Task: estimate the LDA+SOC result for ZrReS4 in P-6m2, no. 187 (+1% biaxial strain in the (0001) plane).
Answer: DOS within ~0.2 eV of EF 0.584 states/eV per atom

Q: What does DFT (LDA) give for HgGaS2 in P-6m2?
A: The formation energy per atom is -0.25 eV atom⁻¹.

Task: estimate the DFT-PBEsol result for CeSb in Fm-3m, no. 225 (-1% biaxial strain in the (001) plane).
Answer: volume 30.0 Å³ per atom

Task: estimate the AM05 result for B2 MgAg.
Answer: DOS within ~0.2 eV of EF 0.286 states/eV per atom, mean magnitude of the group velocity on the Fermi surface 13.00 10⁵ m/s, free-carrier plasma energy averaged over all directions 8.552 eV and orientationally averaged ρλ figure of merit 9.149 10⁻¹⁶ Ω m²

Q: What does DFT-PBE give for C40 CrSi2 (+3% uniaxial strain along [0001])?
A: The lowest zone-centre optic mode frequency (negative when imaginary) is 199.3 cm^-1.

Task: estimate the PBE+D3(BJ) result for AlB3Sb4 in P-6m2, no. 187.
Answer: volume 22.1 Å³ per atom

Q: What does DFT-r2SCAN give for a nanosheet of GdLaBr6?
A: The net spin moment is 0.88 μ_B/atom.

Task: estimate the PET-MAD-S 1.6 (machine-learned potential) result for In5AlN6 in P3m1, no. 156 (+1.5% biaxial strain in the (0001) plane).
Answer: energy difference ΔE with respect to the unstrained lattice 5.394 meV per atom and average of the two in-plane principal stresses (tension taken as positive) 3.848 GPa

Q: What does DFT-PBEsol give for InAl2GaP3Sb in P1?
A: The direction-averaged hole mass mh (harmonic mean) is 0.225 m_e.

Task: estimate the PBE+D3(BJ) result for LiAlS2 in Pmmm, no. 47.
Answer: direction-averaged hole mass mh (harmonic mean) 0.622 m_e

Task: estimate the DFT-PBE result for Mn2PdSSe2 in P3m1, no. 156 (on the lattice of Mn2NiSSe2).
Answer: net spin moment 1.31 μ_B/atom

Task: estimate the SevenNet-0 (machine-learned potential) result for ordered Hf0.6Zr0.4N in R-3m, no. 166.
Answer: elastic modulus C44 121.1 GPa, ν_VRH 0.343, polycrystalline longitudinal sound velocity 6.029 km s⁻¹, aggregate shear-wave velocity VS 2.949 km s⁻¹ and θD from elastic constants 431.5 K

Task: estimate the DFT-PBE result for Pd6MnO8 in Fm-3m, no. 225 (on the lattice of Ni6MnO8).
Answer: mean nearest-neighbour (NN) spacing 2.006 Å and mean distance d_avg of the 6 nearest atoms from the Pd site 2.105 Å

Task: estimate the DFT-PBE result for ordered W0.5Mo0.5N in P-3m1, no. 164 (+2% biaxial strain in the (0001) plane) (remark: doubtful).
Answer: energy difference ΔE with respect to the unstrained lattice 15.53 meV per atom

Task: estimate the PET-MAD-S 1.6 (machine-learned potential) result for Ta2NbWO8 in Imm2, no. 44 (+0.8% biaxial strain in the (001) plane).
Answer: energy difference ΔE with respect to the unstrained lattice 1.869 meV per atom and average of the two in-plane principal stresses (tension taken as positive) 3.259 GPa

Task: estimate the GW (G₀W₀@PBE) result for KF in Fm-3m.
Answer: computed energy gap 9.82 eV
In experiments on it, the band gap is 11.0 eV.